First-principles data

Ag₂InGaSe₄ (space group I4̄)
functional: the study of doping limits (r²SCAN+rVV10, against HSE06's band edges)
n-type doping limit below the conduction-band bottom: 0.11 eV
p-type doping limit above the valence-band top: -0.01 eV

Cd₄GeS₆ (space group Cc)
functional: the study of doping limits (r²SCAN, against HSE06's band edges)
n-type doping limit below the conduction-band bottom: -0.09 eV
p-type doping limit above the valence-band top: 0.82 eV
lower doping limit: -0.09 eV